GaIn2Li4As in R-3m, #166, uniaxial [11-20] strain of +0.8% by DFT (PBEsol) → mean transverse normal strain -0.263 %
NbInP2I2 in P2/m, #10 by DFT-LDA (remark: doubtful) → mean density of states in a window of roughly ±0.2 eV centred on E_F 0.544 states/eV per atom